Simulation summary

orthorhombic Zn2Cd4SeTe5 (Pmm2, No. 25), (010)-plane biaxial strain: +2.4%, cell clamped out of plane; DFT (PBEsol); hole effective mass (harmonic mean over directions) 0.121 m_e; strain energy 10.35 meV per atom; half-trace of the in-plane stress tensor (compression negative) 2.286 GPa
rhombohedral ordered Mg0.4Cd0.6Se0.2Te0.8 (R3m, No. 160); mBJ; hole effective mass (harmonic mean over directions) 0.456 m_e